formula & symmetry & theory & result \\
\hline
Sc$_{2}$InN & P6$_{3}$/mmc & DFT (r2SCAN) & plasma frequency 4.3 eV; root-mean-square Fermi velocity 0.47 ×10⁶ m/s; sum of the spin-up and spin-down DOS at the Fermi energy 0.55 per eV per atom; electron-phonon coupling strength 0.34; electron–phonon transport coupling constant λ$_{tr}$ 0.40; median phonon energy weighted by α_tr²F(ω)/ω 24 meV \\
CrB-type HfAl & - & PBEsol + spin-orbit coupling & plasma frequency 4.6 eV; root-mean-square Fermi velocity 0.52 ×10⁶ m/s; sum of the spin-up and spin-down DOS at the Fermi energy 0.55 per eV per atom; electron-phonon coupling strength 0.44; electron–phonon transport coupling constant λ$_{tr}$ 0.53; median phonon energy weighted by α_tr²F(ω)/ω 12 meV \\
PrAuAl & Pnma & DFT (r2SCAN) & plasma frequency 3.2 eV; root-mean-square Fermi velocity 0.33 ×10⁶ m/s; electron–phonon coupling-weighted log-average phonon energy ħω_log 11 meV; Allen–Dynes root-mean-square phonon frequency ω$_{2}$ 15 meV; product λ⟨ω²⟩ of electron-phonon coupling strength and mean-square phonon energy 160 meV²; phonon energy ħω where cumulative λ(ω) reaches λ/2 9.7 meV \\
Nb$_{2}$CTeSe & P3m1 & DFT (r2SCAN) & plasma energy ħω_p along a 2.3 eV; plasma frequency ω$_{p}$ along c 0.52 eV \\
Sc$_{3}$Mg$_{4}$Al & Immm & DFT (r2SCAN) & plasma frequency 3.3 eV; root-mean-square Fermi velocity 0.37 ×10⁶ m/s; electron–phonon coupling-weighted log-average phonon energy ħω_log 18 meV; Allen–Dynes root-mean-square phonon frequency ω$_{2}$ 22 meV; product λ⟨ω²⟩ of electron-phonon coupling strength and mean-square phonon energy 120 meV²; phonon energy ħω where cumulative λ(ω) reaches λ/2 18 meV \\
NiAs-type PdSb & - & DFT (r2SCAN) & plasma frequency 6.8 eV; root-mean-square Fermi velocity 0.94 ×10⁶ m/s; sum of the spin-up and spin-down DOS at the Fermi energy 0.42 per eV per atom; electron-phonon coupling strength 0.54; electron–phonon transport coupling constant λ$_{tr}$ 0.61; median phonon energy weighted by α_tr²F(ω)/ω 8.0 meV \\
Ti$_{6}$CN & P$\bar{3}$1c & DFT (r2SCAN) & plasma energy ħω_p along a 1.9 eV; plasma frequency ω$_{p}$ along c 1.6 eV \\
MgAg$_{4}$Al & Amm2 & DFT (r2SCAN) & plasma frequency 7.9 eV; root-mean-square Fermi velocity 1.21 ×10⁶ m/s; sum of the spin-up and spin-down DOS at the Fermi energy 0.28 per eV per atom; electron-phonon coupling strength 0.32; electron–phonon transport coupling constant λ$_{tr}$ 0.33; median phonon energy weighted by α_tr²F(ω)/ω 11 meV \\